{"compound": "gas-phase electron-impact dissociative ionization e + TaCl2(NH2) → TaCl2⁺ + NH2 + 2e", "method": "ωB97M-V//ωB97X-D3(BJ)", "remark": "not checked against measurements; a ground state's spin is unsure; spin-contaminated", "thermochemical threshold Eth(0 K) [eV]": 12.28}
{"compound": "amorphous 2:1:1 indium-gallium-zinc oxide", "system": "O atom (bonded to 1 In and 2 Ga; 3.33 Å from the defect) at an O vacancy (charge +2; the missing O was bonded to 2 In and 1 Zn; nearest metals In at 2.5 Å, In at 2.5 Å, Zn at 2.6 Å, Ga at 2.7 Å and Ga at 3.4 Å)", "method": "HSE06 on r2SCAN geometries", "remark": "such values missed their lab check; a learned potential made the glass", "C_Q (e²qQ/h) of ¹⁷O [MHz]": 6.07}